With LDA, we obtain for Ba₂CaRuO₆ [I4/m, no. 87] (remark: not the ground state; doubtful: it includes the strain energy of another functional's geometry) an enthalpy of formation of -2.62 eV per atom.

With revTPSS, we obtain for Ca₂IrPtN₂ [Pmmm, no. 47] an enthalpy of formation of -0.59 eV per atom.

Calculations on TaWCSe₂ [P3m1, no. 156] with LDA yield an enthalpy of formation of -0.57 eV per atom.

Calculations on TaRu₃RhAl₃ [Amm2, no. 38] with GGA-PBEsol yield an enthalpy of formation of -0.77 eV per atom.

Calculations on Hf₃ZrIn₂C₂ [P3m1, no. 156] with GGA-PBEsol yield an enthalpy of formation of -0.78 eV per atom.

Calculations on ZnIn₂Te₂Se₂ [C2, no. 5] with HSE yield an enthalpy of formation of -0.61 eV per atom.

Calculations on BaCaH₂O₂At₂ [Cm, no. 8] with HSE yield an enthalpy of formation of -1.99 eV per atom.

Experiment gives ZnSe (F-43m) a formation enthalpy of -170.3 kJ/mol. Calculations on rocksalt zinc selenide with LDA yield an enthalpy of formation of -0.41 eV per atom.

Calculations on Ca₃Al₂Se₆ [R3, no. 146] with LDA yield an enthalpy of formation of -1.36 eV per atom.

Calculations on Rb₂K₂CdP₂ [R3̄m, no. 166] with PET-OMat-S (machine-learned potential) yield an enthalpy of formation of -0.34 eV per atom.

Calculations on Rb₃K₂AgSb₂ [R3̄m, no. 166] with GGA-PBEsol yield an enthalpy of formation of -0.39 eV per atom.

Calculations on Ti4AuZn [P4/mmm] with HSE (remark: doubtful: it includes the strain energy of another functional's geometry) yield an enthalpy of formation of -0.26 eV per atom.

With HSE, we obtain for In₂SbBi [I4̄2d, no. 122] an enthalpy of formation of -0.15 eV per atom.

Calculations on GaAl₅P₃Bi₃ [Pmm2, no. 25] with r²SCAN yield an enthalpy of formation of -0.28 eV per atom.

Calculations on AgLiAl₂Se₄ [I4̄, no. 82] with r²SCAN yield an enthalpy of formation of -1.01 eV per atom.

With HSE, we obtain for LaScSi [I4/mmm, no. 139] (remark: doubtful: it includes the strain energy of another functional's geometry) an enthalpy of formation of -0.72 eV per atom.